crystal & symmetry & system & theory & result \\
\hline
monoclinic Hf2TiNi2Pd2As4 & Pm, #6 & - & DFT (r2SCAN) & per-atom electron population of the occupied Hf(5d) states 3.1; occupied Hf 5d band center relative to the Fermi level -3.33 eV; per-atom electron population of the occupied Ti(3d) states 3.0; occupied Ti 3d band center relative to the Fermi level -2.36 eV; per-atom electron population of the occupied Ni(3d) states 8.9; occupied Ni 3d band center relative to the Fermi level -2.18 eV \\
tetragonal MnCo5 & P4/mmm, #123 & - & DFT (r2SCAN) & elastic shear modulus 105 GPa; elastic modulus 265 GPa; Poisson coefficient 0.26; calculated density 8.52 g/cm^3; bulk modulus (K) 185 GPa; elastic anisotropy index Aᵁ 1.0 \\
NiPt7Cu4 & P-3m1 & - & DFT (r2SCAN) & Js 0.12 T; electron spin polarisation at εF -7 % \\
hexagonal Ca2Pd6Sb3 & P-62m, #189 & - & DFT (r2SCAN) & C_abs/V of a small sphere in water (400–700 nm) 20 μm²/μm³; C_abs/V of a small sphere in water (700–1350 nm) 5.5 μm²/μm³ \\
orthorhombic LaMn6Al6 & Imm2, #44 & - & DFT (r2SCAN) & logarithmic derivative of the magnetic moment with respect to volume 0.95; bulk modulus (K) 78.5 GPa \\
CuMg5Cl12 & C2/m & - & r2SCAN+rVV10 shifted to the HSE06 gap & photon energy hν at the 1 per micron onset of direct absorption 2.76 eV; calculated absorption onset energy minus bandgap 0.01 eV; photon energy hν at the 10 per micron onset of direct absorption 4.66 eV; direct optical absorption coefficient α at λ = 589 nm 0.00 per μm; ideal PCE at 0.5 μm absorber thickness (direct transitions only) 1.5 % \\
monoclinic Eu2Co3O8 & C2/m, #12 & - & r2SCAN+U shifted to the HSE06 gap & long-wavelength refractive index 2.48; ε_inf 6.15; refractive index at 589 nm 2.99; long-wavelength birefringence 0.411; birefringence value (Δn) at λ = 589 nm 1.149; photon energy hν at the 1 per micron onset of direct absorption 2.23 eV \\
monoclinic WBr2Cl2 & C2/m, #12 & - & r2SCAN+U+rVV10 & volume 26.9 Å3/atom \\
triclinic P2S7 & P-1, #2 & - & r2SCAN+rVV10 shifted to the HSE06 gap & long-wavelength refractive index 2.37; ε_inf 5.62; refractive index at 589 nm 2.52; long-wavelength birefringence 0.331; birefringence value (Δn) at λ = 589 nm 0.408; reciprocal dispersive power 10 \\
Rb3Hg2ZnF9 & P-3m1 & - & DFT (r2SCAN) & calculated lowest direct bandgap including spin-orbit interaction 2.13 eV \\
trigonal Bi4CuTe7 & P-3m1, #164 & - & r2SCAN+rVV10 & imaginary part of the interband dielectric function at 0.5 eV 33; imaginary part of the interband dielectric function at 0.75 eV 15; imaginary part of the interband dielectric function at 1 eV 7.9; imaginary part of the interband dielectric function at 1.25 eV 9.9; imaginary part of the interband dielectric function at 1.5 eV 20; imaginary part of the interband dielectric function at 2 eV 45 \\
triclinic sodium bichromate & P-1, #2 & - & DFT (r2SCAN) & per-atom electron population of the occupied Cr(3d) states 3.9; band center ε_3d − E_VBM of occupied Cr states -3.56 eV; per-atom electron population of the occupied O(2p) states 4.7; band center ε_2p − E_VBM of occupied O states -2.03 eV \\
monoclinic CsHgF4 & C2/c, #15 & - & DFT (r2SCAN) & electron DOS effective mass 22 m_0; Nc at 300 K 2.6e+21 cm^-3; CB1–CB2 separation within the CBM spin channel 0.00 eV; effective hole mass 30 m_0; valence-band density-of-states effective mass 24 m_0; effective valence band density of states (300 K) 2.9e+21 cm^-3 \\
Ti2Pd2SnGe & Pm & - & r2SCAN shifted to the HSE06 gap & long-wavelength refractive index 4.51; ε_inf 20.4; refractive index at 589 nm 5.81; long-wavelength birefringence 0.007; birefringence value (Δn) at λ = 589 nm 0.227; photon energy hν at the 1 per micron onset of direct absorption 1.44 eV \\
hexagonal MgNi2 & P6_3/mmc, #194 & - & r2SCAN with spin–orbit coupling & magnetocrystalline anisotropy K 0.14 MJ/m³; MAE 0.016 meV per magnetic atom; spin magnetization μ₀M 0.24 T \\
double perovskite NaLa2RuO6 & - & - & DFT (r2SCAN) & Bader volume averaged over Na sites 7.1 Å3; Bader volume averaged over La sites 18.2 Å3; Bader volume averaged over Ru sites 9.6 Å3; Bader volume averaged over O sites 13.3 Å3 \\
tetragonal RuIr6Ga & P4/mmm, #123 & - & DFT (r2SCAN) & average Bader charge of Ru 0.45 e; average Bader charge of Ir -0.23 e; average Bader charge of Ga 0.93 e \\
orthorhombic Ir2Zn2B & Cmcm, #63 & - & DFT (r2SCAN) & per-atom electron population of the occupied Ir(5d) states 8.2; occupied Ir 5d band center relative to the Fermi level -3.39 eV; per-atom electron population of the occupied Zn(3d) states 10; occupied Zn 3d band center relative to the Fermi level -7.33 eV; per-atom electron population of the occupied B(2p) states 2.6; occupied B 2p band center relative to the Fermi level -5.39 eV \\
TiTa2Mo6 & P-31m & - & DFT (r2SCAN) & Bader volume averaged over Ti sites 10.4 Å3; Bader volume averaged over Ta sites 15.4 Å3; Bader volume averaged over Mo sites 17.3 Å3 \\
hexagonal Y5AuSn3 & P6_3/mcm, #193 & - & DFT (r2SCAN) & Y-projected spin moment magnitude from a calculation with spin-orbit coupling 0.11 Bohr magnetons; net spin moment with SOC 1.15 μB per formula unit \\
orthorhombic Sc3AlO & Cmcm, #63 & - & DFT (r2SCAN) & average Bader charge of Sc 1.23 e; average Bader charge of Al -2.12 e; average Bader charge of O -1.56 e \\
trigonal AgMn2Br6 & P-31m, #162 & - & r2SCAN+U+rVV10 & E_f -0.91 eV atom⁻¹ \\
rhombohedral Bi6IrO12 & R-3, #148 & - & DFT (r2SCAN) & Pugh's ratio B/G 2.89; longitudinal speed of sound 3.44 km/s; transverse speed of sound 1.67 km/s; vm 1.88 km/s; θD 226 K; κL,min 0.62 W/m-K \\
tetragonal La5Ni2In & I4/mcm, #140 & - & DFT (r2SCAN) & magnetic moment on the nickel atom 0.06 Bohr magnetons \\
monoclinic Rb5NpS6 & C2/m, #12 & neptunium-237 Mössbauer spectra & r2SCAN+rVV10 & Np isomer shift relative to NpAl2 -48 mm/s \\
trigonal BaMgO2 & P3_121, #152 & - & DFT (r2SCAN) & Vzz(Ba) -4.88 ×10²¹ V/m²; asymmetry parameter of the electric field gradient at Ba 0.35; Ba quadrupolar coupling constant CQ (absolute value) 27.9 MHz; highest ν_NQR(Ba) 14.2 MHz; Vzz(Mg) -1.90 ×10²¹ V/m²; asymmetry parameter of the electric field gradient at Mg 0.04 \\
tetragonal Y2InGa9 & P4/mmm, #123 & - & DFT (r2SCAN) & lightness in the CIE L*a*b* color space 92; CIELAB a* (+ red, − green) -1; CIELAB yellow-blue coordinate b* 1; CIELAB chroma C* 2 \\
tetragonal CrPt6Sb & P4/mmm, #123 & - & DFT (r2SCAN) & Cr-projected spin moment magnitude from a calculation with spin-orbit coupling 3.28 Bohr magnetons; net spin moment with SOC 3.73 μB per formula unit \\
monoclinic CsTl2In3Br6 & C2/m, #12 & - & hybrid DFT (HSE06) & calculated energy band gap 2.53 eV \\
orthorhombic Nd2Ir3Ge5 & Ibam, #72 & - & DFT (r2SCAN) & B0 148 GPa \\
trigonal Mg3Pd4Sn2 & P-3m1, #164 & - & DFT (r2SCAN) & reflectivity for light of wavelength 450 nm 40 %; reflectivity for light of wavelength 550 nm 35 %; reflectivity for light of wavelength 633 nm 53 %; reflectivity for light of wavelength 650 nm 62 % \\
Zr2SbP & P63/mmc & - & DFT (r2SCAN) & C_abs/V of a small sphere in water (400–700 nm) 12 μm²/μm³; C_abs/V of a small sphere in water (700–1350 nm) 5.9 μm²/μm³ \\